orthorhombic Fr2FeS2 in No. 72
functional: HSE06
calculated band gap: 2.30 eV

tetragonal Ca2CuN2 in No. 139
functional: HSE06
calculated band gap: 0.00 eV

tetragonal ordered CuGa0.5Al0.5Se2 in No. 82
functional: HSE06
calculated band gap: 1.78 eV
experiment: CuGa0.5Al0.5Se2 (alloy): band gap 2.21 eV (single crystal, 10 K, from A exciton series, wavelength-modulated reflectivity)

monoclinic BiTiBO5 in No. 15
functional: r²SCAN
calculated band gap: 2.31 eV

monoclinic Na2SrCeO4 in No. 10
functional: HSE06
calculated band gap: 4.11 eV

monoclinic Li2AlO(BO3) in No. 14
functional: HSE06
calculated band gap: 6.85 eV

monoclinic ordered Cs0.4Na0.6H in No. 12
functional: r²SCAN
calculated band gap: 3.62 eV

rhombohedral CsK4CuSb2 in No. 166
functional: HSE06
calculated band gap: 1.57 eV

hexagonal Er3CuSnS7 in No. 173
functional: HSE06
remark: 4f levels left out
calculated band gap: 2.48 eV

monoclinic Li3Pm2ErSe6 in No. 12
functional: HSE06
remark: 4f levels left out
calculated band gap: 2.24 eV

cubic Cs2AgIrF6 in No. 225
functional: HSE06
calculated band gap: 3.58 eV

monoclinic Na2Tl2P2S6 in No. 12
functional: HSE06
calculated band gap: 2.49 eV